DFT results

Crystal	Symmetry	Method	Remark	Maximum zone-center phonon frequency (no LO-TO splitting) [1/cm]
CdPb2SeTe2	I-4m2, No. 119	DFT-PBEsol	without LO-TO splitting	143
Mg2RuCd	Imm2	DFT-PBEsol	without LO-TO splitting	307
Sc2CdSi2	P4/mbm	PET-OMAD-S (machine-learned potential)	without LO-TO splitting	446
KLi2VO4	I-42m, No. 121	hybrid DFT (HSE06)	without LO-TO splitting	862